According to r²SCAN+rVV10, Pb2SBr2 [P-3m1] has a ΔEf of -0.87 eV per atom. According to r2SCAN, NaCu5V2S8 [I-4m2] has a ΔEf of -0.76 eV per atom.